Calculated properties

With PBE, we obtain for NaLaPI (space group P4/mmm, no. 123) a G$_H$ of 23.49 GPa, a Hill-averaged Young's modulus of 59.07 GPa, an elastic constant C$_{11}$ of 94.78 GPa, an elastic constant C$_{12}$ of 43.44 GPa and an elastic constant C$_{13}$ of 10.97 GPa.
With PET-OMat-S (machine-learned potential), we obtain for Zr$_4$Nb$_2$C$_3$N$_3$ (space group P$\bar{3}$m1, no. 164) a G$_H$ of 151.4 GPa, a Hill-averaged Young's modulus of 377.0 GPa, an elastic constant C$_{11}$ of 445.5 GPa, an elastic constant C$_{12}$ of 140.2 GPa, an elastic constant C$_{13}$ of 158.2 GPa and an elastic constant C$_{33}$ of 412.2 GPa.